O-vacancy–S complex near the interface of SiO$_{2}$ on the basal polar faces of 4H-SiC, in a-SiO$_{2}$ 0.9 Å from interface 1, the Si-face 4H-SiC(0001)/a-SiO$_{2}$ interface / TASK (remark: one site in one model; one charge is only metastable; the same calculation in HSE06 missed its lab check) / +1/0 CTL referenced to the 4H-SiC VBM -0.56 eV
an As vacancy near the interface of HfO2 on GaAs(110), 7.1 Å into the GaAs from interface 1, the upper (110) face of GaAs against HfO2, at a site bonded to 4 Ga / HISS (remark: one site in one model; one charge is only metastable; the same calculation in HSE06 missed its lab check) / ε(+2/+1) − E$_{VBM}$, GaAs -0.05 eV
otherwise hydrogen-terminated Si(001) 2x1 surface with rebonded SB-type steps, reaction GeCl4(g) → GeCl3* + Cl* (dissociative adsorption) at the two atoms of the upper terrace's last dimer (bare Si and bare Si), surface cell area 4.73 nm² / HSE06-D3(BJ)//r2SCAN+rVV10 with a ωB97M-V cluster correction (remark: not checked against measurements) / adsorption energy before reaction (negative if bound) -0.48 eV / reaction energy with the separated reactants as the zero of energy, to the product -3.39 eV
aqueous Mo–O cleavage intermediate of MoO$_{2}$(OH)-OMoO$_{2}$OH (cluster model for MoO$_{3}$) with HF as the attacking reagent, no further explicit waters, etchant at 1 mol/L, a path on which the metal first binds the new group; at this point: with the bond whole and a new group other than water on the metal / B3LYP-D4/C-PCM / Mo-O bond distance (bond to the leaving group) 1.908 Å / internuclear separation R(Mo–F) of the new bond 1.903 Å / ∠(new bond, bond to LG) 138 deg
reaction Al(N(CH3)2)I* → Al(N(CH3)2)* + I* on Al/Cu-terminated θ-CuAl2(101) / optB88-vdW//rev-vdW-DF2 (remark: the same calculation in rev-vdW-DF2 missed its lab check; the surface itself rearranges) / barrier height from the adsorbed reactant to the transition state 0.37 eV
substitutional Ni at the Mo site 4.6 Å below the Si-terminated (10-11) surface of hexagonal MoSi$_{2}$ / r2SCAN+rVV10 on rescaled rev-vdW-DF2 geometries (remark: the same calculation in rev-vdW-DF2 missed its lab check on pure metals) / formation energy of substitutional Ni with respect to elemental solid Mo and ferromagnetic bulk Ni 1.84 eV
scission of the Si-N bond of SiF$_{3}$-N(SiH$_{3}$)$_{2}$ (a Si3N4 model cluster) by OH⁻ in aqueous solution, 4 additional explicit H₂O, etchant at 1 mol L⁻¹, associative reaction path / r2SCAN-D4/SMD//B3LYP-D4 (remark: this method missed its lab check; ωB97M-V's Si-N barriers are far below those from measured etch rates) / Gibbs free energy of activation ΔG‡ at 25 °C for the greatest climb from the reactants or any previously reached minimum 68.1 kJ/mol / base-10 logarithm of the per-bond Eyring rate in s⁻¹ at 25 °C and an etchant concentration of 1 mol L⁻¹ 0.9
the transition state of the gas-phase protolysis In(CH3)3 + (CH3)2NNH2 → In(CH3N(CH3)NH)(CH3)2 + CH4, singlet path / ωB97X-D3(BJ) / imaginary frequency ν‡ (absolute value) 1554 cm⁻¹ / q$_{Hirshfeld}$ (first reactant fragment) 0.04 e